DFT results

compound & symmetry & system & functional & remark & formation energy [eV atom⁻¹] \\
\hline
Ti$_{7}$Rh & Immm & - & r2SCAN+D3(BJ)+SOC & doubtful: it includes the strain energy of another functional's geometry & -0.22 \\
BaPd2Ga & Pmmn & - & r2SCAN-L & doubtful: it includes the strain energy of another functional's geometry & -0.71 \\
BaIrPtS4O2 & C2 & - & LDA & doubtful: it includes the strain energy of another functional's geometry & -1.03 \\
Sc$_{3}$Pt$_{3}$CuGe$_{2}$ & P$\bar{6}$2m & - & r2SCAN & - & -1.05 \\
Sr$_{3}$CaIr$_{2}$Rh$_{6}$ & R3m & - & r2SCAN & - & -0.34 \\
MoSeTe & Pnnm & - & LDA & doubtful: it includes the strain energy of another functional's geometry & -0.44 \\
ScGeTe$_{4}$ & Cmc2$_{1}$ & free-standing 2D crystal, 1L nanosheet & rev-vdW-DF2 & - & -0.41 \\
Li2TlI2Cl & I-42m & - & PBEsol & - & -1.25 \\
RuOs2Pd4 & C2/m & - & PET-MAD-S 1.6 (machine-learned potential) & - & 0.20 \\
LuAlTa$_{2}$O$_{8}$ & P2 & - & WC & doubtful: it includes the strain energy of another functional's geometry & -3.08 \\
Co3Pt4Ni2 & C2/m & - & r2SCAN & - & -0.13 \\
Zr$_{8}$Cu & I4/mmm & - & PBEsol & - & 0.04 \\
Ag$_{6}$SiSO$_{8}$ & I4$_{1}$/amd & - & N12 & doubtful: it includes the strain energy of another functional's geometry & -0.96 \\
Cd$_{5}$S$_{3}$SeTe & Imm2 & - & MACE-MPA-0+D3(BJ) (machine-learned potential) & - & -0.58 \\
CuGeO3 & P21/c & - & HSE06 & - & -1.26 \\
Y$_{5}$RhPd$_{4}$ & P4/mmm & - & HSE06 & doubtful: it includes the strain energy of another functional's geometry & -1.03 \\
ilmenite-type ZnSnO$_{3}$ & - & - & PBEsol & - & -1.61 \\
Ti$_{4}$MnBi$_{2}$ & I4/mcm & - & PBEsol & - & -0.33 \\
SrCo$_{4}$RhP$_{2}$ & Immm & - & PET-OMat-S (machine-learned potential) & - & -0.48 \\
Co3RuAg6Cu6 & Pm & - & HSE06 & doubtful: it includes the strain energy of another functional's geometry & 0.20 \\
IrCo$_{4}$Ni$_{3}$ & P3m1 & - & MACE-MPA-0 (machine-learned potential) & - & 0.06 \\
Hf2Zr3NbN6 & P4mm & - & r2SCAN & - & -1.86 \\
ReSeTe & F$\bar{4}$3m & - & PBEsol & - & -0.28 \\
CaPdGa$_{2}$Ge & I4mm & - & vdW-DF3-opt1 & - & -0.62 \\
Mg$_{2}$Ir$_{2}$Al & Immm & - & SevenNet-0 (machine-learned potential) & - & -0.47 \\
SrRuO$_{3}$ & Imma & - & SevenNet-l3i5 (machine-learned potential) & - & -1.76 \\
Br₈I₄K₃RbTe₂ & Pm, No. 6 & - & HSE06 & - & -1.06 \\
Nb5Pt4Cu & P4/mmm & - & HSE06 & doubtful: it includes the strain energy of another functional's geometry & -0.58 \\
K$_{2}$LiGaAs$_{2}$ & Cmce & - & PBEsol+D3 & doubtful: it includes the strain energy of another functional's geometry & -0.62 \\
Sc$_{4}$SnGeO$_{4}$ & Cmmm & - & PBEsol & - & -2.50 \\
TiCo$_{6}$Al$_{5}$ & Cmmm & - & PBEsol & - & -0.62 \\
NbPtSi & Pnma & - & optB88-vdW & doubtful: it includes the strain energy of another functional's geometry & -0.70 \\